First-principles data

gaseous CH2FO⁺, singlet, rearranged, cation of: fluoromethoxy radical
functional: ωB97X-D3(BJ)
Hirshfeld partial charge on fluorine: 0.09 e
Hirshfeld partial charge on oxygen: 0.01 e

gaseous CHF=CH⁺, singlet, rearranged, cation of: 2-fluorovinyl radical
functional: ωB97X-D3(BJ)
Hirshfeld partial charge on fluorine: 0.19 e